crystal & symmetry & system & theory & remark & result \\
\hline
4H-SiC & P63mc & Mg on Si's site next to a vacancy of Si, on the quasi-cubic site of Si and the quasi-cubic site of Si, net spin 1 μB at charge +1 and 0 μB at charge 0 & HSE06 & the spin is unsure; may be a broken-symmetry spin state; the same atoms are lower as another defect; such values missed their lab check & structural relaxation energy of the q = +1 state from the atomic positions of the q = 0 state 0.32 eV; HR factor, q = +1, starting at the q = 0 geometry 5.4; accepting-mode phonon energy ħΩ for charge state +1, along the +1/0 configuration coordinate 50 meV; structural relaxation energy of the q = 0 state from the atomic positions of the q = +1 state 0.41 eV; HR factor, q = 0, starting at the q = +1 geometry 6.3; accepting-mode phonon energy ħΩ for charge state 0, along the +1/0 configuration coordinate 57 meV \\
HZO & #7 & oxygen self-interstitial, total magnetic moment 0 μB for q = +2 and 1 μB for q = +1, metastable configuration at q = +2 & DD-r²SCAN & one charge is never the lowest (negative U); from an extrapolated curve; such values missed their lab check & structural relaxation energy of the q = +2 state from the atomic positions of the q = +1 state 1.57 eV \\
anatase (titanium dioxide) & - & substitutional yttrium on the titanium site, N↑ − N↓ equivalent to 1 μB at q = 0 and 0 μB at q = -1 & DD-r²SCAN & the same atoms are lower as another defect; from an extrapolated curve; such values missed their lab check & structural relaxation energy of the q = 0 state from the atomic positions of the q = -1 state 1.38 eV; HR factor, q = 0, starting at the q = -1 geometry 34 \\
o-hafnia & #29 & substitutional indium on the hafnium site, N↑ − N↓ equivalent to 0 μB at q = -1 and 1 μB at q = -2 & HISS & one charge is never the lowest (negative U); from an extrapolated curve; such values missed their lab check & structural relaxation energy of the q = -2 state from the atomic positions of the q = -1 state 1.04 eV; HR factor, q = -2, starting at the q = -1 geometry 26 \\
sapphire (aluminum oxide) & - & substitutional fluorine on the oxygen site, N↑ − N↓ equivalent to 0 μB at q = +1 and 1 μB at q = 0 & DD-r²SCAN & one charge is never the lowest (negative U); from an extrapolated curve; such values missed their lab check & structural relaxation energy of the q = 0 state from the atomic positions of the q = +1 state 2.50 eV; HR factor, q = 0, starting at the q = +1 geometry 44 \\
wurtzite AlN & P63mc & W on Al's site, net spin 3 μB at charge 0 and 4 μB at charge -1 & DD-r²SCAN & the spin is unsure; such values missed their lab check & structural relaxation energy of the q = 0 state from the atomic positions of the q = -1 state 0.99 eV; HR factor, q = 0, starting at the q = -1 geometry 29; accepting-mode phonon energy ħΩ for charge state 0, along the 0/-1 configuration coordinate 29 meV; structural relaxation energy of the q = -1 state from the atomic positions of the q = 0 state 0.75 eV; HR factor, q = -1, starting at the q = 0 geometry 23; accepting-mode phonon energy ħΩ for charge state -1, along the 0/-1 configuration coordinate 25 meV \\
rutile germania & #136 & substitutional mercury on the germanium site, N↑ − N↓ equivalent to 1 μB at q = -1 and 0 μB at q = -2 & HISS & such values missed their lab check & structural relaxation energy of the q = -1 state from the atomic positions of the q = -2 state 1.02 eV; HR factor, q = -1, starting at the q = -2 geometry 14; accepting-mode phonon energy ħΩ for charge state -1, along the -1/-2 configuration coordinate 66 meV; structural relaxation energy of the q = -2 state from the atomic positions of the q = -1 state 1.11 eV; HR factor, q = -2, starting at the q = -1 geometry 16; accepting-mode phonon energy ħΩ for charge state -2, along the -1/-2 configuration coordinate 65 meV \\
cubic diamond (carbon) & - & complex formed by magnesium at a substitutional site and the vacancy, total magnetic moment 0 μB for q = 0 and 1 μB for q = -1, metastable configuration at q = -1 & DD-r²SCAN & may be a broken-symmetry spin state; such values missed their lab check & structural relaxation energy of the q = 0 state from the atomic positions of the q = -1 state 0.17 eV; HR factor, q = 0, starting at the q = -1 geometry 2.2; accepting-mode phonon energy ħΩ for charge state 0, along the 0/-1 configuration coordinate 77 meV; structural relaxation energy of the q = -1 state from the atomic positions of the q = 0 state 0.17 eV; HR factor, q = -1, starting at the q = 0 geometry 2.1; accepting-mode phonon energy ħΩ for charge state -1, along the 0/-1 configuration coordinate 79 meV \\